DFT results

When SnReS3Te [P3m1] is calculated with PBE (remark: doubtful: it includes the strain energy of another functional's geometry), the formation enthalpy is -0.08 eV atom⁻¹.
We ran PBEsol on rock-salt BaS [Fm-3m] and found that its Poisson's ratio (Voigt–Reuss–Hill average) is 0.265, its isotropic aggregate VP is 4.280 km/s, its transverse wave speed cT in a polycrystalline solid is 2.422 km/s and its θD from elastic constants is 253.2 K.
When SrFI [No. 194] is calculated with revPBE, the formation enthalpy is -2.93 eV atom⁻¹.
When CeHgSn [P63mc] is calculated with r2SCAN, the near-Fermi-level density of states (DOS, window half-width ≈ 0.2 eV) is 1.754 states/eV per atom, the spin polarization near the Fermi level is 66.91 % and the largest local spin magnetic moment μ_spin is 1.130 Bohr magnetons.
We ran PET-OMat-S+D3(BJ) (machine-learned potential) on GaMgSe2I [No. 10] and found that its formation enthalpy is -0.62 eV atom⁻¹.
We ran PBE+D3(BJ) on W4S3Se5 [P3m1] (+3% biaxial strain in the (0001) plane, other dimensions held) and found that its calculated bandgap is 0.41 eV.
We ran LDA on Mn2Hf [No. 194] (biaxial ε∥ = +1%, (11-20) plane) and found that its lattice constant a is 4.800 Å, its lattice parameter c is 8.032 Å, its ρ_calc is 12.09 g/cm³, its mean nearest-neighbour distance is 2.494 Å, its distance from hafnium to the closest atom in its first coordination shell is 2.782 Å and its longest Hf–X distance (X = first-shell neighbor) is 2.992 Å. As measured, unstrained Mn2Hf (MgZn2 type, P63/mmc) has a = 4.995, c = 8.213 Å (X-ray powder diffraction).
We ran PBE on Pd2FeMn [No. 123] (remark: not the ground state; without LO-TO splitting) and found that its top zone-centre optical mode is 232 cm-1.
We ran PBEsol on FeNbB [No. 189] and found that its near-Fermi-level density of states (DOS, window half-width ≈ 0.2 eV) is 0.684 states/eV per atom and its spin polarization near the Fermi level is -0.58 %.
When SnPdSe [No. 198] is calculated with PBE, the formation enthalpy is -0.47 eV atom⁻¹.
We ran PBE on Ti3MnNi2Ge3 [Amm2] and found that its volume is 14.1 Å^3/atom.
We ran PBE+U on MnLaF6 [No. 132] and found that its volume is 13.9 Å^3/atom.